B2K3O6Y (Pnnm)
functional: r²SCAN
splitting of the top two valence bands: 0.00 eV

cesium sodium indium phosphide Cs2NaInP2 (Ibam)
functional: r2SCAN+rVV10
splitting of the top two valence bands: 0.07 eV

F4NaOV (P2_1/c)
functional: r²SCAN
splitting of the top two valence bands: 0.00 eV

AsBa4OSb (Cmcm)
functional: r2SCAN+rVV10
splitting of the top two valence bands: 0.00 eV

Ca2MgO6Te (P2_1/c)
functional: r²SCAN
splitting of the top two valence bands: 0.00 eV

As2BaLaSe6 (P2_1/c)
functional: r2SCAN+rVV10
splitting of the top two valence bands: 0.00 eV

ordered CaHf0.5Zr0.5N2 (P2/m)
functional: r²SCAN
splitting of the top two valence bands: 0.00 eV

C10H6CdN10O6 (C2/c)
functional: r2SCAN+rVV10
splitting of the top two valence bands: 0.00 eV

SrCuO2I (Cmcm)
functional: r²SCAN
splitting of the top two valence bands: 0.00 eV

La3O3Sb (C2/m)
functional: r²SCAN
splitting of the top two valence bands: 0.00 eV

francium lead fluoride Fr2PbF8 (C2/m)
functional: r²SCAN
splitting of the top two valence bands: 0.00 eV

C14H15BrClN3O3 (P-1)
functional: r2SCAN+rVV10
splitting of the top two valence bands: 0.26 eV

C28H12F4N4O2S2 (P-1)
functional: r2SCAN+rVV10
splitting of the top two valence bands: 0.18 eV

Bi2O9Se3 (P2_1/c)
functional: r²SCAN
splitting of the top two valence bands: 0.00 eV

Cl2Cs2F4Pd (I4/mmm)
functional: r²SCAN
splitting of the top two valence bands: 0.00 eV

C15H12N4S (P-1)
functional: r2SCAN+rVV10
splitting of the top two valence bands: 0.01 eV